[HSE06] monoclinic HfO2 (P21/c), Ca on Hf's site next to Nb on Hf's site, charge -2, spin 1/2, about C1 symmetry, nucleus: Hf with 7 O at 2.05 to 2.24 Å, 3.41 Å from the atom with the most spin (remark: hardly checked against measurements for such a metal; the isotropic part lacks core polarization): isotropic ¹⁷⁷Hf hyperfine coupling a = 15.0 MHz, axial ¹⁷⁷Hf hyperfine coupling b (A∥ = a + 2b) = 0.31 MHz
[r²SCAN] IGZO (#10), Sn_Ga–V_Ga pair, with its cations ordered, net spin 1 μB at charge +1 and 2 μB at charge 0, in a metastable form at charge +1 (remark: may be a broken-symmetry spin state; one charge is never the lowest (negative U); the spin is unsure; one charge would lose its carrier to a band; such values missed their lab check): effective phonon energy (charge +1, along the +1/0 configuration coordinate) = 18 meV, relaxation energy (charge 0, from the geometry of charge +1) = 0.41 eV, Huang Rhys factor (charge 0, from the geometry of charge +1) = 10, effective phonon energy (charge 0, along the +1/0 configuration coordinate) = 23 meV, emission width at 0 K (electron capture at charge +1) = 0.34 eV
[HSE06 ΔSCF on r²SCAN+rVV10 geometries] α-cristobalite SiO2 (101) with a trimethylsiloxy grafting density of 2.4 nm⁻² and a surface OH density of 2.4 nm⁻², S atom (in COS; bonded to C) of reacted COS (turned into C2H3OS (with CH3 from the slab, on Si)), coverage 0.61 per nm² (remark: its lab check passed, but had no case like this; one of several forms of this termination; other products may be lower): core-level S 2p3/2 binding energy (from the vacuum level of the adsorbate-free surface, calibrated to one measured line) = 167.17 eV
[LAK ΔSCF on r²SCAN geometries] amorphous indium-zinc oxide (1:2 In:Zn), Zn atom (neighbours O at 1.96, 2.02, 2.02 and 2.07 Å; nearest metal Zn at 3.17 Å; 2.24 Å from the defect) at interstitial H (charge +1; as a hydroxyl; nearest metals Zn at 2.2 Å, Zn at 2.5 Å, In at 2.6 Å, In at 2.6 Å and In at 2.8 Å) (remark: not checked against measurements; a learned potential made the glass; without the cell's charged background, about 0.2 eV higher per unit of positive charge): core-level Zn 2p binding-energy shift (relative to its element's mean in the defect-free film) = 0.24 eV